Computed values

In1 O4 Sc1 Zn1 [R3m, no. 160] was studied in MACE-MPA-0 (machine-learned potential), where its lowest optical phonon frequency at Γ (imaginary shown as negative) equals 77.66 cm^-1.
SbAgF4 [R-3m] was studied in SevenNet-0 (machine-learned potential), where its ΔHf equals -1.81 eV atom⁻¹.
Within rVV10, α-GeSe [Pnma] (-2% biaxial strain in the (100) plane) is found to have a lowest optical phonon frequency at Γ (imaginary shown as negative) of 22.18 cm^-1.
ordered PtGe0.5Si0.5 [P21/m, no. 11] (with the lattice vectors of Ni2GeSi) was studied in DFT-r2SCAN, where its density of states within about 0.2 eV of the Fermi energy equals 0.191 states/eV per atom.
Within DFT-HSE06, a sheet of ZrS2 is found to have an electron affinity of 5.00 eV.
Within DFT-PBE, Ir1 Ru1 Si4 [R-3m, no. 166] (remark: doubtful: it includes the strain energy of another functional's geometry) is found to have a ΔHf of -0.37 eV atom⁻¹.
Within DFT-PBE, ordered Si2.5Ge0.5N4 [Pm, no. 6] ((001) in-plane biaxial strain of +3%) is found to have a CBM effective mass of 0.45 m_0.
Within DFT (LDA), F1 Sb1 Sn1 [P-6m2, no. 187] (P = 2 GPa) is found to have a density of states within about 0.2 eV of the Fermi energy of 0.450 states/eV per atom and a mean Fermi velocity ⟨vF⟩ of 7.292 10⁵ m/s.
ordered Sn0.5Si0.5C [P3m1, no. 156] was studied in DFT-PBEsol, where its hole conductivity effective mass (directional harmonic mean) equals 0.513 m_0, its Hill shear modulus equals 117.3 GPa, its VRH Young's modulus equals 286.1 GPa, its elastic stiffness coefficient c11 equals 339.1 GPa and its elastic stiffness coefficient c12 equals 92.98 GPa.
In4AlBN6 [P3m1] (at 16 GPa) was studied in DFT-PBE, where its calculated energy band gap equals 0.18 eV.
Within r2SCAN+D3(BJ), Hf2 O8 Ti1 Zr1 [I-4, no. 82] ((100) in-plane biaxial strain of -1.2%) is found to have a calculated smallest direct gap of 4.022 eV.
A 2D form of Ge1 Pb3 S1 Se2 Te1 was studied in PBE+rVV10L (remark: doubtful), where its E_vac − E_VBM equals 4.65 eV.
half-Heusler NbFeSb (uniaxial strain ε = +3% along [001]) was studied in PET-OMat-S (machine-learned potential), where its E(ε) − E(0) equals 12.74 meV per atom and its uniaxial tensile stress (negative in compression) equals 7.670 GPa.
Nb was studied in DFT-PBE, where its calculated density equals 8.537 g/cm^3, its mean distance to the closest neighbouring atom equals 2.863 angstrom, its cell parameter a equals 3.306 angstrom and its mean distance d_avg of the 8 nearest atoms from the Nb site equals 2.863 angstrom. When it is measured, the density is 8.57 g/cm³ (bc cubic, 293 K) and a = 3.301 Å (cubic).
Pt1 S1 Se1 [P-1, no. 2] (P-1 ordered phase, 62% dissimilar pairs) was studied in PET-OMAD-S (machine-learned potential) (remark: doubtful: it includes the strain energy of another functional's geometry), where its ΔHf equals -0.41 eV atom⁻¹.
Ge1 Si2 [Imm2, no. 44] (+1.6% (001) biaxial strain, out-of-plane dimension fixed) was studied in PET-OMAD-S (machine-learned potential) (remark: without LO-TO splitting), where its highest-frequency Γ mode without LO–TO splitting equals 458 cm^-1.